Simulation summary

O4OsZn (Cmmm, orthorhombic) | r2SCAN meta-GGA | shear modulus μ 77 GPa | modulus of elasticity in tension 204 GPa
Mg2MnPd5 (Pbam), (041) surface | r2SCAN meta-GGA (remark: on (041), with the saddle 0.45 eV below the gas) | E_a(H2S(g) dissociative adsorption, r2SCAN) 0.00 eV
Gd3NOSe2 (C2/m, monoclinic) | HSE06 hybrid DFT | calculated VBM–CBM gap 2.77 eV
C5Ga3Hf3 (P63/mmc, hexagonal) | r2SCAN meta-GGA | incompressibility 198 GPa
(001)-oriented CuPdV3 surface (I4mm, tetragonal) | r2SCAN meta-GGA | r2SCAN energy change on adsorption of O2 without dissociation -0.97 eV
Ag2CdSiTe2Se2 (C2), (310) surface | r2SCAN+rVV10 | surface energy per unit area 0.41 J/m^2
(110)-oriented MgSe4Zn3 surface (I-42m, tetragonal), atoms: as cut | r2SCAN+rVV10 (remark: from the mean of two faces 0.5 eV apart) | semi-local DFT ionization potential (IP) 5.43 eV | χ (semilocal DFT) 3.24 eV
(001)-oriented triclinic NbS3 surface | r2SCAN+D4 | surface energy per unit area 0.14 J/m^2
IrSi24Ta11 (C2, monoclinic) | r2SCAN meta-GGA | incompressibility 197 GPa
KNa3O5W (C2/m, monoclinic) | r2SCAN meta-GGA | incompressibility 55 GPa
Cd4Cu8OsSe8Sn3Te8 (Imm2, orthorhombic) | r2SCAN+rVV10 | mass density 6.24 g/cm3 | energy relative to the most stable decomposition products 99 meV/atom | cohesive energy 3.34 eV/atom
FeI4Li2 (P-42m, tetragonal) | HSE06 hybrid DFT | calculated VBM–CBM gap 3.31 eV
Cu16Gd15O48Sc (R3, rhombohedral) | HSE06 hybrid DFT | calculated VBM–CBM gap 1.91 eV
AlCuOSe (P4/nmm, tetragonal) | r2SCAN meta-GGA | V/N 15.4 Å^3/atom
(210)-oriented AcCu2Zn9 surface (I41/amd, tetragonal) | r2SCAN meta-GGA | surface energy per unit area 1.25 J/m^2
CuCd2GaS4 (I-42m) | r2SCAN meta-GGA | mass density 4.64 g/cm3 | energy relative to the most stable decomposition products 26 meV/atom | cohesive energy 3.31 eV/atom
BaO6SrWY (P-1, triclinic) | r2SCAN+rVV10 (remark: the magnetic order is undecided) | net magnetization 0.10 μ_B/atom
BaGe4O9 (P321, trigonal) | r2SCAN meta-GGA | separation ΔE between the top valence band and the next lower band at the hole band edge 0.05 eV | closest approach in energy of the top valence band to the next lower band around the VBM 0.00 eV | magnitude of the exchange splitting of the valence band edge 0.00 eV
kagome-staircase Ni3O8V2, point defect Vac_Ni^0 | r2SCAN+U | change in net spin moment caused by a single vacancy -4 μB
CuFeO6Sr2 (P4/mmm, tetragonal) | r2SCAN meta-GGA | mass density 5.82 g/cm3 | energy relative to the most stable decomposition products 50 meV/atom | density of states at the Fermi energy 0.29 per eV per atom
O16TcZn15 (Cm, monoclinic) | r2SCAN meta-GGA (remark: the magnetic order is undecided) | net magnetization 0.00 μ_B/atom
Ca3MgO (Pm-3m, cubic) | r2SCAN meta-GGA | incompressibility 44 GPa
AsCaFeO5 (C2/c, monoclinic) | r2SCAN+U | calculated smallest valence-to-conduction band separation at the same k-point 2.40 eV | calculated band gap with SOC 2.39 eV
CsF7Sb2 (C2/c, monoclinic) | r2SCAN meta-GGA | incompressibility 18 GPa
(10-11)-oriented ScTe surface (P63/mmc, hexagonal) | r2SCAN meta-GGA | surface energy per unit area 0.65 J/m^2
(100)-oriented Ge surface | DFT-LDA | surface energy per unit area 1.10 J/m^2 [observed: Ge (Fd-3m): surface energy = 1.06 J/m² ({111} implied)]
Ga4Y3Zn7 (C2/m, monoclinic), point defect O_i | r2SCAN meta-GGA | O–host binding energy for a single guest atom 3.07 eV | relaxation volume of one O interstitial 8.9 Å³ | ΔM_tot of the cell on adding one O atom 0.00 μB
BaO9Si3V (Cc, monoclinic) | r2SCAN+U | V/N 13.2 Å^3/atom
(11-23)-oriented AuGeSc surface (P63mc, hexagonal) | r2SCAN+rVV10 | surface energy per unit area 1.58 J/m^2
RuAsS (P21), neutral As vacancy | r2SCAN+rVV10 | change in net spin moment caused by a single vacancy 0.00 μB
AgIn3As2Se2 (P-4m2), start: HSE06 | G₀W₀@HSE06 | lowest direct HSE06+G0W0 bandgap 0.59 eV | G0W0 offset of the lowest direct gap above the band gap (HSE06 starting point) 0.00 eV
Nb36O96PbSr5 (C2, monoclinic) | r2SCAN0 | E_g (r2SCAN0) 4.43 eV